We ran r²SCAN on Ag at the (10-13)[1-210] symmetric tilt grain boundary in hcp Ru (one solute atom per 0.67 nm²) (remark: this method missed its lab check) and found that its segregation energy from a substitutional site in bulk Ru (negative if bound) (most stable site) is -0.74 eV.